Task: estimate the r²SCAN result for the (0001) surface of hexagonal WC [P-6m2] (ending in half a plane of C over W).
Answer: outer atoms move out from slab middle (C) -0.29 Å

Q: What does r²SCAN give for orthorhombic SnPdSm(001) surface [Pnma] (terminated by Sm over PdSn)?
A: The outer atoms move out from slab middle (Sm) is -0.36 Å.

Q: What does r²SCAN give for monoclinic Al₃Mo(51-2) surface [C2/m] (terminated by Al3Mo over Al3Mo)?
A: The outer atoms move out from slab middle (Mo) is -0.12 Å.

Q: What does r²SCAN give for orthorhombic Ir₂Si(001) surface [Pnma] (terminated by Ir over Si)?
A: The outer atoms move out from slab middle (Ir) is -0.18 Å.

Q: What does r2SCAN+rVV10 give for monoclinic Cs₂GeSe₃(20-1) surface [C2/m] (terminated by Cs over Se)?
A: The outer atoms move out from slab middle (Cs) is -0.37 Å.

Task: estimate the r2SCAN+rVV10 result for tetragonal Pb₉O₄Br₁₀(100) surface [P4/n] (terminated by Pb over Br).
Answer: outer atoms move out from slab middle (Pb) -0.33 Å

Task: estimate the r2SCAN+rVV10 result for orthorhombic GaYSr₂Te₅(010) surface [Cmc2₁] (terminated by half a layer of Te over Te).
Answer: outer atoms move out from slab middle (Te) -0.05 Å

Task: estimate the r2SCAN+rVV10 result for the (100) facet of cubic CeSb (cerium antimonide) [Fm-3m] (terminated by CeSb over CeSb).
Answer: outer atoms move out from slab middle (Sb) 0.04 Å and outer atoms move out from slab middle (Ce) -0.08 Å

Task: estimate the r²SCAN result for orthorhombic zinc tantalate(010) surface (terminated by 2 O over Ta).
Answer: outer atoms move out from slab middle (O) 0.08 Å

Task: estimate the r²SCAN result for α-scandium(10-10) surface (terminated by Sc over Sc).
Answer: outer atoms move out from slab middle (Sc) -0.08 Å

Task: estimate the r²SCAN result for the (100) surface of Ba5Ti2N6 [P-1] (ending in Ba over Ba).
Answer: outer atoms move out from slab middle (Ba) -0.24 Å

Q: What does r²SCAN give for the (110) surface of Co3Ga2Ge [Cmmm] (ending in half a plane of Ge over Co)?
A: The outer atoms move out from slab middle (Ge) is -0.15 Å.

Q: What does r²SCAN give for rhombohedral AlZn₂RhY₄(10-11) surface [R-3m] (terminated by half a layer of Al over Y)?
A: The outer atoms move out from slab middle (Al) is -0.26 Å.

Q: What does r²SCAN give for the (100) surface of Y3MnB7 [Cmcm] (ending in Y3MnB7 over Y3MnB7)?
A: The outer atoms move out from slab middle (Y) is 0.20 Å and the outer atoms move out from slab middle (Mn) is -0.04 Å.

Q: What does r2SCAN+U give for NASICON-type MnTi₄P₆O₂₄(0001) surface (terminated by Ti over 3 O)?
A: The outer atoms move out from slab middle (Ti) is -1.57 Å.

Task: estimate the r²SCAN result for the (11-1) surface of Ag2CO3 [P21/m] (ending in Ag over 2 O).
Answer: outer atoms move out from slab middle (Ag) -0.35 Å

Q: What does r²SCAN give for tetragonal CuSrF₄(112) surface [I4/mcm] (terminated by F over 2 F, F and Sr₂Cu₂)?
A: The outer atoms move out from slab middle (F) is -0.11 Å.

Task: estimate the r²SCAN result for the (010) surface of Cu5Cr2O10 [P-1] (ending in O (out of CuO) over O (out of CrO), Cr (out of CrO), O, Cu (out of CuO) and O).
Answer: outer atoms move out from slab middle (O) 0.01 Å

Q: What does r²SCAN give for tetragonal CuEuOSe(001) surface [P4/nmm] (terminated by half a layer of Cu over Se)?
A: The outer atoms move out from slab middle (Cu) is -0.82 Å.

Q: What does r²SCAN give for orthorhombic Nb₅B₆(021) surface [Cmmm] (terminated by half a layer of Nb over Nb, Nb and B)?
A: The outer atoms move out from slab middle (Nb) is -0.20 Å.

Q: What does r²SCAN give for monoclinic Al₂Sr₃Ge₄(20-1) surface [C2/m] (terminated by Sr over Ge)?
A: The outer atoms move out from slab middle (Sr) is -0.22 Å.

Task: estimate the r2SCAN+rVV10 result for tetragonal SnZn₂Se₄(001) surface [I-42m] (terminated by half a layer of Sn over 2 Se).
Answer: outer atoms move out from slab middle (Sn) -0.22 Å

Task: estimate the r²SCAN result for the (111) surface of antiperovskite Mn3SnN [Pm-3m] (ending in half a plane of N over Mn3Sn).
Answer: outer atoms move out from slab middle (N) -0.31 Å

Q: What does r²SCAN give for hexagonal CuNd₃GeS₇(11-20) surface [P6₃] (terminated by Nd over NdS)?
A: The outer atoms move out from slab middle (Nd) is -0.31 Å.